Computed values

| compound | space group | system | theory | result |
|---|---|---|---|---|
| trigonal MgCu₇S₅Se₃ | P3m1 | biaxially strained by +1.5% in the (0001) plane | DFT-r2SCAN | volume 19 Å³/atom |
| rhombohedral Ta₂CoAl₃ | R3̄m | - | RPA@r²SCAN | E_form -0.4 eV per atom |
| tetragonal Hf₅In₁₁ | P4mm | - | DFT-r2SCAN | volume 22 Å³/atom |
| HfAl2F8 | C2/m | on the lattice of HfGa2F8 | DFT-PBEsol | polycrystalline shear wave velocity 2.659 km s⁻¹; Debye temperature derived from elastic moduli 361.1 K |